DFT results

C₁₅H₁₁NO₂ in P-1 | r²SCAN+rVV10 | electron density of states mass 14 m_e | effective density of conduction states at 300 K 1.3e+21 per cm³ | distance to the next conduction band 0.02 eV | hole mass 8.9 m_e | hole density of states mass 11 m_e | effective density of valence states at 300 K 8.8e+20 per cm³
GeV₄S₈ in I-4m2 | r2SCAN | electron density of states mass 0.84 m_e | effective density of conduction states at 300 K 1.9e+19 per cm³ | distance to the next conduction band of its spin 0.52 eV | hole mass 4.1 m_e | hole density of states mass 6.2 m_e | effective density of valence states at 300 K 3.9e+20 per cm³